Relaxed structures from a DFT study of a Ga vacancy near the interface of pseudomorphic Al0.5Ga0.5N on GaN(0001)

They can include metastable forms and reference structures, such as a clean host or a free molecule. Learned potentials proposed many of the starting structures, and made any amorphous part.

A periodic cell (Al80Ga239N320, charge +2, net moment 1 μB), relaxed in HSE06:
639
Lattice="12.7344 11.0283 0 -12.7344 11.0283 0 0 0 25.6158" pbc="T T T"
N -9.554 12.697 0.625
N 0.009 1.826 0.733
N -4.75 4.584 0.682
N -1.516 4.582 0.75
N -6.356 7.329 0.676
N -3.166 7.336 0.728
N 0.009 7.34 0.694
N 6.343 7.323 0.678
N 3.16 7.393 0.722
N -11.162 10.064 0.719
N -7.934 10.065 0.673
N -4.763 10.08 0.712
N -1.594 10.102 0.677
N 1.578 10.126 0.722
N 4.774 10.113 0.68
N 7.964 10.107 0.72
N 11.135 10.098 0.677
N -6.359 12.83 0.693
N -3.189 12.858 0.674
N -0.004 12.872 0.72
N 3.182 12.865 0.678
N 6.376 12.866 0.723
N 9.559 12.86 0.684
N -4.791 15.622 0.667
N -1.589 15.625 0.714
N 1.592 15.618 0.675
N 4.788 15.617 0.721
N -3.199 18.372 0.722
N -0.014 18.362 0.675
N 3.188 18.368 0.718
N 1.811 4.548 0.953
Ga -3.161 3.667 1.338
Ga -4.773 6.418 1.336
Ga -9.546 9.186 1.327
Ga -6.369 9.16 1.33
Ga -3.17 9.173 1.347
Ga -0.013 9.196 1.341
Ga 6.373 9.231 1.339
Ga 9.559 9.191 1.347
Ga -11.107 11.931 1.307
Ga -8.012 11.924 1.296
Ga -4.743 11.888 1.339
Ga -1.59 11.938 1.331
Ga 11.143 11.932 1.336
Ga 1.591 11.971 1.348
Ga 4.774 11.964 1.335
Ga 7.971 11.958 1.348
Ga -3.138 14.685 1.331
Ga 0.014 14.71 1.344
Ga 3.185 14.706 1.331
Ga 6.385 14.709 1.345
Ga -1.589 17.463 1.346
Ga 1.587 17.457 1.327
Ga 4.783 17.458 1.342
Ga -0.011 20.198 1.33
Ga 0.045 3.619 1.42
Ga -1.581 6.423 1.366
Ga 1.582 6.493 1.404
Ga 3.167 9.268 1.357
Ga -6.082 14.504 1.44
Ga -4.778 17.462 1.35
Ga 4.734 6.731 1.461
N 3.062 4.272 1.624
N 3.047 3.876 2.998
N -3.198 3.678 3.296
N -0.038 3.678 3.346
N -4.785 6.437 3.296
N -1.602 6.443 3.316
N 1.557 6.496 3.333
N 4.762 6.477 3.315
N -9.558 9.197 3.288
N -6.377 9.197 3.291
N -3.19 9.199 3.301
N -0.017 9.214 3.297
N 3.176 9.212 3.305
N 6.356 9.195 3.291
N 9.541 9.191 3.3
N 11.127 11.944 3.296
N -11.175 11.951 3.277
N -7.976 11.969 3.266
N -4.79 11.959 3.289
N -1.607 11.959 3.29
N 1.585 11.961 3.301
N 4.768 11.954 3.293
N 7.953 11.951 3.301
N -6.403 14.718 3.276
N -3.21 14.711 3.284
N -0.011 14.712 3.298
N 3.175 14.709 3.291
N 6.363 14.71 3.3
N -4.792 17.466 3.295
N -1.602 17.463 3.299
N 1.582 17.464 3.288
N 4.771 17.467 3.298
N -0.015 20.216 3.292
Ga -9.591 12.875 3.798
Ga -0.022 1.827 3.944
Ga -4.787 4.601 3.938
Ga 4.723 4.624 3.86
Ga 1.493 4.663 3.945
Ga -6.377 7.357 3.934
Ga -3.203 7.36 3.94
Ga -11.153 10.108 3.916
Ga -7.975 10.114 3.918
Ga -4.788 10.107 3.933
Ga -1.609 10.127 3.941
Ga 1.573 10.133 3.944
Ga 4.771 10.13 3.946
Ga 7.958 10.12 3.938
Ga 11.136 10.109 3.936
Ga -6.394 12.84 3.94
Ga -3.194 12.87 3.937
Ga -0.011 12.877 3.934
Ga 3.178 12.879 3.938
Ga 6.361 12.875 3.935
Ga 9.543 12.87 3.94
Ga -1.599 15.629 3.935
Ga 1.587 15.631 3.933
Ga 4.768 15.629 3.93
Ga -3.182 18.389 3.938
Ga -0.004 18.382 3.934
Ga 3.176 18.385 3.923
Ga -1.632 4.605 3.953
Ga -0.044 7.396 3.964
Ga 3.141 7.399 3.982
Ga 6.387 7.381 3.966
Ga -4.774 15.647 3.954
N 4.742 4.601 5.811
N -9.568 12.916 5.785
N -0.016 1.845 5.892
N -4.785 4.603 5.893
N -1.609 4.607 5.903
N 1.577 4.614 5.876
N -6.378 7.363 5.889
N -3.197 7.363 5.894
N -0.019 7.369 5.909
N 3.171 7.368 5.909
N 6.356 7.358 5.899
N -11.15 10.121 5.875
N -7.973 10.127 5.874
N -4.788 10.121 5.886
N -1.605 10.121 5.894
N 1.581 10.118 5.896
N 4.768 10.116 5.895
N 7.948 10.112 5.891
N 11.132 10.113 5.891
N -6.38 12.88 5.875
N -3.198 12.876 5.886
N -0.012 12.874 5.889
N 3.175 12.873 5.892
N 6.359 12.872 5.891
N 9.541 12.872 5.894
N -4.795 15.631 5.887
N -1.608 15.628 5.887
N 1.582 15.629 5.888
N 4.766 15.629 5.888
N -3.196 18.383 5.889
N -0.009 18.386 5.889
N 3.174 18.388 5.882
Ga -3.199 3.681 6.536
Ga -0.02 3.681 6.528
Ga 3.163 3.689 6.508
Ga -4.789 6.442 6.53
Ga -1.612 6.444 6.542
Ga 4.761 6.437 6.521
Ga 1.571 6.451 6.541
Ga -9.562 9.197 6.515
Ga -6.382 9.202 6.521
Ga -3.197 9.2 6.531
Ga -0.014 9.208 6.542
Ga 3.173 9.212 6.545
Ga 6.359 9.204 6.54
Ga 9.543 9.196 6.531
Ga 11.13 11.95 6.532
Ga -11.146 11.964 6.492
Ga -7.989 11.968 6.488
Ga -4.787 11.954 6.527
Ga -1.603 11.958 6.531
Ga 1.582 11.96 6.532
Ga 4.768 11.96 6.532
Ga 7.949 11.954 6.531
Ga -6.394 14.714 6.508
Ga -3.194 14.709 6.531
Ga -0.009 14.712 6.527
Ga 3.176 14.713 6.527
Ga 6.357 14.712 6.529
Ga -4.781 17.47 6.538
Ga -1.598 17.468 6.529
Ga 1.585 17.468 6.524
Ga 4.765 17.468 6.524
Ga -0.006 20.227 6.522
N -7.977 11.962 8.448
N -3.192 3.681 8.488
N -0.007 3.684 8.481
N 3.174 3.686 8.458
N -4.785 6.44 8.483
N -1.602 6.441 8.494
N 1.582 6.44 8.486
N 4.765 6.433 8.472
N -9.559 9.197 8.473
N -6.378 9.201 8.475
N -3.194 9.199 8.486
N -0.009 9.2 8.491
N 3.175 9.197 8.494
N 6.358 9.194 8.488
N 9.542 9.194 8.486
N -11.143 11.96 8.456
N -4.789 11.957 8.479
N -1.603 11.956 8.483
N 1.583 11.954 8.487
N 4.768 11.952 8.485
N 7.951 11.95 8.487
N 11.135 11.952 8.483
N -6.386 14.716 8.461
N -3.196 14.711 8.48
N -0.01 14.71 8.483
N 3.176 14.71 8.481
N 6.359 14.709 8.485
N -4.785 17.466 8.484
N -1.601 17.467 8.483
N 1.585 17.467 8.478
N 4.767 17.467 8.481
N -0.006 20.226 8.476
Ga -0.005 1.842 9.111
Ga -4.784 4.602 9.121
Ga -1.603 4.6 9.125
Ga 1.583 4.601 9.118
Ga 4.761 4.599 9.12
Ga -6.377 7.361 9.115
Ga -3.197 7.359 9.126
Ga -0.011 7.361 9.126
Ga 3.175 7.357 9.124
Ga 6.358 7.356 9.12
Ga -11.149 10.119 9.107
Ga -7.969 10.122 9.103
Ga -4.788 10.116 9.119
Ga -1.602 10.118 9.123
Ga 1.581 10.118 9.13
Ga 4.77 10.118 9.127
Ga 7.952 10.114 9.126
Ga 11.138 10.114 9.118
Ga -9.56 12.876 9.109
Ga -6.385 12.873 9.105
Ga -3.194 12.873 9.119
Ga -0.01 12.873 9.123
Ga 3.177 12.874 9.121
Ga 6.359 12.872 9.124
Ga 9.544 12.871 9.122
Ga -4.788 15.627 9.116
Ga -1.602 15.629 9.121
Ga 1.585 15.63 9.117
Ga 4.766 15.629 9.12
Ga -3.191 18.385 9.124
Ga -0.004 18.388 9.115
Ga 3.175 18.387 9.115
N -0.005 1.84 11.071
N -4.778 4.6 11.075
N -1.598 4.596 11.081
N 1.59 4.599 11.071
N 4.765 4.597 11.075
N -6.371 7.359 11.07
N -3.192 7.355 11.082
N -0.002 7.357 11.079
N 3.177 7.353 11.08
N 6.361 7.354 11.074
N -11.15 10.115 11.067
N -7.963 10.119 11.061
N -4.784 10.113 11.076
N -1.596 10.114 11.077
N 1.584 10.111 11.085
N 4.772 10.113 11.08
N 7.951 10.11 11.082
N 11.139 10.113 11.072
N -9.554 12.874 11.063
N -6.379 12.871 11.066
N -3.189 12.871 11.073
N -0.008 12.868 11.08
N 3.181 12.87 11.075
N 6.36 12.868 11.081
N 9.548 12.87 11.075
N -4.783 15.626 11.069
N -1.602 15.625 11.078
N 1.588 15.628 11.072
N 4.768 15.625 11.078
N -3.193 18.381 11.08
N -0.003 18.386 11.07
N 3.176 18.384 11.073
Ga -3.191 3.678 11.719
Ga -0.003 3.679 11.706
Ga 3.175 3.677 11.719
Ga -4.784 6.436 11.718
Ga -1.596 6.437 11.71
Ga 1.585 6.434 11.721
Ga 4.771 6.436 11.711
Ga -9.554 9.197 11.698
Ga -6.377 9.194 11.712
Ga -3.189 9.195 11.709
Ga -0.008 9.193 11.723
Ga 3.18 9.194 11.712
Ga 6.36 9.191 11.722
Ga 9.549 9.194 11.708
Ga -1.6 11.95 11.719
Ga 11.137 11.949 11.715
Ga -11.145 11.952 11.702
Ga -7.968 11.951 11.712
Ga -4.783 11.953 11.702
Ga 1.589 11.953 11.71
Ga 4.769 11.95 11.722
Ga 7.956 11.951 11.71
Ga -6.373 14.707 11.706
Ga -3.193 14.707 11.717
Ga -0.003 14.709 11.706
Ga 3.177 14.707 11.717
Ga 6.364 14.709 11.708
Ga -4.784 17.462 11.719
Ga -1.594 17.466 11.706
Ga 1.585 17.464 11.714
Ga 4.772 17.467 11.703
Ga -0.005 20.221 11.713
N -3.214 3.659 13.686
N 0.031 3.695 13.661
N 3.152 3.66 13.686
N -4.807 6.416 13.685
N 1.561 6.415 13.689
N 4.804 6.45 13.666
N -1.562 6.451 13.663
N -9.522 9.21 13.653
N -6.4 9.174 13.679
N -3.155 9.208 13.662
N -0.032 9.173 13.689
N 3.212 9.207 13.666
N 6.335 9.172 13.689
N 9.58 9.209 13.662
N -7.992 11.932 13.681
N -1.624 11.93 13.685
N 4.744 11.93 13.688
N 11.112 11.931 13.682
N -11.112 11.967 13.657
N -4.749 11.967 13.658
N 1.621 11.965 13.664
N 7.988 11.966 13.663
N -6.341 14.723 13.661
N -3.218 14.688 13.684
N 0.028 14.723 13.66
N 3.152 14.688 13.684
N 6.397 14.723 13.662
N -4.809 17.444 13.687
N 1.56 17.445 13.68
N -1.563 17.48 13.659
N 4.804 17.48 13.657
N -0.031 20.203 13.68
Ga 0.001 1.84 14.277
Al -4.777 4.595 14.267
Ga -1.591 4.597 14.28
Al 1.589 4.594 14.269
Ga 4.776 4.597 14.284
Al -6.37 7.352 14.262
Ga -3.183 7.353 14.28
Al -0.003 7.351 14.269
Ga 3.185 7.354 14.285
Al 6.363 7.351 14.271
Ga -11.141 10.111 14.274
Al -7.962 10.108 14.259
Ga -4.776 10.11 14.275
Al -1.595 10.109 14.267
Ga 1.592 10.111 14.282
Al 4.773 10.109 14.269
Ga 7.961 10.112 14.28
Al 11.141 10.11 14.264
Al -9.554 12.866 14.265
Ga -6.367 12.868 14.278
Al -3.187 12.866 14.263
Ga 0.001 12.869 14.279
Al 3.181 12.867 14.267
Ga 6.369 12.869 14.28
Al 9.549 12.867 14.267
Al -4.779 15.622 14.267
Ga -1.59 15.626 14.276
Al 1.59 15.624 14.263
Ga 4.777 15.626 14.277
Ga -3.182 18.383 14.277
Al -0.002 18.381 14.261
Ga 3.185 18.383 14.273
N 0.03 1.853 16.237
N -4.804 4.574 16.164
N -1.56 4.61 16.24
N 1.563 4.574 16.169
N 4.805 4.61 16.249
N -6.397 7.331 16.159
N -0.03 7.33 16.167
N 6.333 7.331 16.171
N -3.151 7.365 16.24
N 3.215 7.365 16.248
N -11.113 10.124 16.233
N -7.99 10.088 16.157
N -4.744 10.122 16.235
N -1.621 10.087 16.165
N 1.621 10.123 16.242
N 4.744 10.089 16.167
N 7.989 10.125 16.24
N 11.111 10.091 16.161
N -9.582 12.848 16.166
N -3.214 12.845 16.16
N 3.153 12.846 16.164
N 9.521 12.847 16.165
N -6.337 12.882 16.241
N 0.03 12.881 16.238
N 6.398 12.881 16.24
N -4.809 15.602 16.168
N -1.562 15.638 16.236
N 1.561 15.603 16.16
N 4.807 15.638 16.236
N -3.154 18.396 16.237
N -0.031 18.361 16.159
N 3.214 18.395 16.232
Ga -3.189 3.67 16.808
Al 0.005 3.675 16.802
Ga 3.176 3.668 16.808
Ga -4.782 6.425 16.804
Al -1.584 6.432 16.806
Ga 1.582 6.426 16.807
Al 4.781 6.434 16.81
Al -9.545 9.189 16.793
Ga -6.374 9.18 16.798
Al -3.176 9.188 16.799
Ga -0.008 9.181 16.808
Al 3.19 9.193 16.803
Ga 6.36 9.187 16.804
Al 9.559 9.194 16.799
Al -11.139 11.946 16.797
Ga -7.967 11.935 16.797
Al -4.766 11.945 16.794
Ga -1.598 11.939 16.802
Al 1.599 11.949 16.8
Ga 4.768 11.943 16.805
Ga 11.136 11.941 16.805
Al 7.967 11.951 16.801
Al -6.361 14.705 16.804
Ga -3.188 14.695 16.799
Al 0.008 14.706 16.797
Ga 3.177 14.699 16.802
Al 6.375 14.706 16.8
Ga -4.781 17.456 16.801
Al -1.584 17.463 16.796
Ga 1.585 17.455 16.799
Al 4.783 17.462 16.796
Ga -0.008 20.211 16.8
N 0.039 3.691 18.699
N -1.549 6.444 18.707
N 4.811 6.446 18.721
N -9.514 9.203 18.688
N -3.142 9.202 18.696
N 3.221 9.206 18.703
N 9.589 9.209 18.696
N -11.109 11.962 18.694
N -4.733 11.958 18.691
N 1.63 11.963 18.697
N 7.999 11.966 18.698
N -6.332 14.721 18.713
N 0.039 14.72 18.694
N 6.408 14.721 18.697
N -1.554 17.478 18.693
N 4.814 17.476 18.692
N -3.205 3.655 18.771
N 3.159 3.654 18.784
N -4.8 6.409 18.766
N 1.564 6.409 18.773
N -6.392 9.164 18.759
N -0.026 9.163 18.772
N 6.34 9.171 18.768
N -7.986 11.919 18.759
N -1.617 11.922 18.765
N 4.749 11.926 18.767
N 11.118 11.928 18.768
N -3.208 14.68 18.762
N 3.157 14.683 18.763
N -4.802 17.442 18.766
N 1.564 17.439 18.76
N -0.029 20.196 18.76
Ga 0.012 1.841 19.339
Al -4.773 4.587 19.334
Ga -1.575 4.592 19.346
Al 1.582 4.588 19.33
Ga 4.787 4.593 19.336
Al -6.367 7.341 19.327
Ga -3.169 7.348 19.333
Al -0.001 7.342 19.343
Ga 3.183 7.358 19.332
Al 6.373 7.353 19.325
Ga -11.131 10.104 19.325
Al -7.96 10.092 19.322
Ga -4.761 10.101 19.325
Al -1.592 10.099 19.331
Ga 1.601 10.114 19.332
Al 4.775 10.106 19.332
Ga 7.974 10.115 19.33
Al 11.144 10.104 19.33
Al -9.554 12.845 19.319
Ga -6.351 12.851 19.314
Al -3.181 12.856 19.325
Ga 0.013 12.868 19.328
Al 3.183 12.862 19.33
Ga 6.381 12.87 19.331
Al 9.552 12.861 19.335
Al -4.765 15.62 19.32
Ga -1.575 15.625 19.325
Al 1.593 15.617 19.327
Ga 4.79 15.625 19.33
Ga -3.166 18.386 19.326
Al 0 18.373 19.326
Ga 3.196 18.379 19.327
N -4.796 4.567 21.23
N 1.559 4.569 21.232
N -6.392 7.32 21.222
N -0.018 7.317 21.247
N 6.345 7.336 21.226
N -7.987 10.073 21.214
N -1.617 10.079 21.228
N 4.746 10.085 21.23
N 11.114 10.087 21.225
N -9.58 12.82 21.214
N -3.208 12.838 21.222
N 3.155 12.843 21.225
N 9.526 12.843 21.231
N -4.789 15.602 21.219
N 1.565 15.598 21.222
N -0.03 18.354 21.221
N 0.039 1.86 21.308
N -1.54 4.601 21.319
N -3.139 7.356 21.299
N 3.206 7.369 21.309
N -11.108 10.113 21.286
N -4.734 10.111 21.29
N 1.625 10.125 21.299
N 7.996 10.126 21.297
N -6.321 12.862 21.28
N 0.036 12.88 21.293
N 6.405 12.88 21.297
N -1.552 15.637 21.292
N 4.815 15.634 21.294
N -3.148 18.396 21.294
N 3.221 18.389 21.29
N 4.813 4.603 21.367
Ga 3.132 3.62 21.818
Al 4.785 6.475 21.819
Ga -7.959 11.916 21.846
Al -4.752 11.928 21.849
Al -6.308 14.67 21.805
Ga -3.181 3.665 21.87
Al 0.022 3.673 21.904
Ga -4.777 6.419 21.861
Al -1.578 6.425 21.875
Ga 1.585 6.407 21.89
Al -9.541 9.181 21.858
Ga -6.37 9.169 21.854
Al -3.168 9.178 21.859
Ga -0.002 9.177 21.863
Al 3.189 9.202 21.861
Ga 6.367 9.195 21.858
Al 9.565 9.193 21.859
Al -11.139 11.928 21.86
Ga -1.589 11.932 21.855
Ga 4.772 11.945 21.858
Ga 11.141 11.938 21.865
Al 1.603 11.951 21.859
Al 7.973 11.952 21.863
Ga -3.17 14.688 21.851
Al 0.016 14.704 21.856
Ga 3.182 14.697 21.857
Al 6.383 14.704 21.863
Ga -4.77 17.456 21.851
Al -1.578 17.461 21.856
Ga 1.589 17.451 21.856
Al 4.788 17.457 21.859
Ga -0.004 20.205 21.858
N -11.106 11.952 23.742
N -4.725 11.951 23.75
N -6.301 14.699 23.743
N 3.173 3.619 23.824
N -3.186 3.653 23.835
N 0.107 3.704 23.83
N -4.795 6.404 23.822
N -1.538 6.439 23.774
N 4.811 6.457 23.761
N -9.509 9.201 23.752
N -6.389 9.154 23.812
N -3.135 9.195 23.757
N -0.021 9.153 23.829
N 3.223 9.208 23.763
N 6.336 9.162 23.827
N 9.589 9.206 23.758
N -7.967 11.906 23.792
N -1.616 11.917 23.819
N 4.748 11.926 23.822
N 11.121 11.925 23.826
N 1.633 11.966 23.758
N 8.004 11.966 23.762
N -3.211 14.676 23.819
N 0.041 14.721 23.755
N 3.158 14.682 23.819
N 6.418 14.721 23.761
N -4.81 17.434 23.823
N 1.561 17.436 23.817
N -1.557 17.476 23.755
N 4.819 17.474 23.755
N -0.033 20.189 23.815
Ga 4.787 4.569 23.907
N 1.584 6.367 23.884
Ga 0.026 1.822 24.399
Al -4.76 4.586 24.398
Ga -1.552 4.588 24.41
Al -6.361 7.336 24.392
Ga -3.168 7.341 24.388
Al 0.005 7.334 24.409
Al 6.377 7.349 24.383
Ga 3.179 7.37 24.38
Ga -11.132 10.1 24.389
Al -7.954 10.086 24.394
Ga -4.762 10.087 24.372
Al -1.588 10.096 24.391
Ga 1.594 10.119 24.381
Al 4.778 10.114 24.391
Ga 7.975 10.115 24.379
Al 11.148 10.102 24.393
Al -9.539 12.801 24.439
Ga -6.354 12.823 24.352
Al -3.176 12.851 24.384
Ga 0.01 12.868 24.381
Al 3.186 12.866 24.392
Ga 6.382 12.87 24.385
Al 9.562 12.86 24.4
Al -4.758 15.619 24.372
Ga -1.574 15.624 24.373
Al 1.597 15.619 24.39
Ga 4.791 15.622 24.384
Ga -3.168 18.384 24.381
Al 0.002 18.373 24.39
Ga 3.195 18.376 24.382
Al 1.682 4.553 24.495
